First-principles data

According to r2SCAN meta-GGA, LaPd2Cd3 [P6/mmm, No. 191] has a bulk modulus K of 89 GPa.
At the r2SCAN meta-GGA level, tetragonal ZrOS shows a bulk modulus K of 179 GPa.
At the r2SCAN+D4 level, CdSb2Br2 [R-3m, No. 166] shows a bulk modulus K of 19 GPa.
At the r2SCAN+rVV10 level, LiMoOsIr [F-43m, No. 216] shows a bulk modulus K of 268 GPa.
At the r2SCAN+rVV10 level, In2Te5(I) [Cc, No. 9] shows a bulk modulus K of 19 GPa.
At the r2SCAN+rVV10 level, HfZrSe2 [P-6m2] shows a bulk modulus K of 135 GPa.
At the r2SCAN meta-GGA level, Zr2ZnO [P6_3/mmc, No. 194] shows a bulk modulus K of 137 GPa.
At the r2SCAN meta-GGA level, Sc2TcAu [Fm-3m, No. 225] shows a bulk modulus K of 134 GPa.